{"compound": "lanthanum oxyorthosilicate", "space_group": "No. 14", "method": "DFT (r2SCAN)", "BTE-calculated LTC along the a axis at 600 K using r2SCAN [W/m-K]": 1.83, "b-axis lattice thermal conductivity at 600 K from the Boltzmann transport equation with r2SCAN [W/m-K]": 1.67, "lattice thermal conductivity κL in the c direction at 600 K from the phonon BTE with the r2SCAN functional [W/m-K]": 2.00, "thermal-conductivity-weighted median phonon mean free path at 600 K from r2SCAN BTE calculations [nm]": 14.5, "mean κ_lat at 600 K with no phonon–isotope scattering (r2SCAN phonon BTE) [W/m-K]": 1.87, "4-phonon to total scattering rate ratio for heat-carrying modes (phonon BTE, r2SCAN, 600 K) [%]": 10.1}
{"compound": "Ba4SiP4", "space_group": "P-43n", "method": "DFT (r2SCAN)", "BTE-calculated LTC along the a axis at 600 K using r2SCAN [W/m-K]": 1.19, "b-axis lattice thermal conductivity at 600 K from the Boltzmann transport equation with r2SCAN [W/m-K]": 1.19, "lattice thermal conductivity κL in the c direction at 600 K from the phonon BTE with the r2SCAN functional [W/m-K]": 1.19, "thermal-conductivity-weighted median phonon mean free path at 600 K from r2SCAN BTE calculations [nm]": 46.5, "mean κ_lat at 600 K with no phonon–isotope scattering (r2SCAN phonon BTE) [W/m-K]": 1.19, "4-phonon to total scattering rate ratio for heat-carrying modes (phonon BTE, r2SCAN, 600 K) [%]": 9.0}